formula	space group	system	functional	remark	ionization energy [eV]
MgMn2F6	R-3	(0001) surface, 20.3 Å film	HSE12	doubtful: the cell's symmetry or starting geometry may have kept it from a lower structure	8.9